{"compound": "single Bi adatom at a close-packed step of fcc Co(100)", "method": "transition-state theory on r²SCAN+rVV10 with RPBE's prefactor", "remark": "this method missed its lab check on barriers", "rate per path of descending the step by a hop (25 °C) [s⁻¹]": 2.9, "rate per path of descending the step by a hop (100 °C) [s⁻¹]": 650, "rate per path of descending the step by a hop (250 °C) [s⁻¹]": 310000, "rate per path of descending the step by a hop (400 °C) [s⁻¹]": 9.6e+06}
{"compound": "the fourth transition state in the aqueous cleavage of the Si-N bond of SiF3-NHSi(CH3)3 (a cluster model of SiCN) by OH⁻", "system": "3 further explicit waters, etchant at 1 mol/L, associative path; at this point: Si-N breaks", "method": "B3LYP-D4/C-PCM", "Si-N distance (bond to the leaving group) [Å]": 2.625, "magnitude of the imaginary frequency [cm-1]": 72}